Simulation summary

Within DFT-PBEsol, a tantalum-on-niobium substitution (Ta_{Nb}) in NbSi2 (#151) (1-in-9 replacement) is found to have an average DOS within approximately ±0.4 eV of the Fermi level of 0.323 states/eV per atom.
A chlorine-on-sulfur substitution (Cl_{S}) (site 2 of 2) in Hf2SSeTe2 (#8) (1-in-4 replacement) was studied in DFT (LDA), where its average DOS within approximately ±0.4 eV of the Fermi level equals 0.250 states/eV per atom.
Within DFT-r2SCAN, a neutral sulfur vacancy defect (Va_{S}) (6-fold site) in V3S4 (#176) (28-atom supercell) is found to have an average DOS within approximately ±0.4 eV of the Fermi level of 0.536 states/eV per atom.
A nickel-on-manganese substitution (Ni_{Mn}) in SrMnCoAs2 (#119) (1-in-5 replacement) was studied in vdW-DF (remark: doubtful), where its average DOS within approximately ±0.4 eV of the Fermi level equals 0.668 states/eV per atom, its spin polarization near the Fermi level equals -9.32 %, its cell spin magnetic moment equals 2.918 Bohr magnetons and its largest single-site spin moment (m_max) equals 1.622 Bohr magnetons.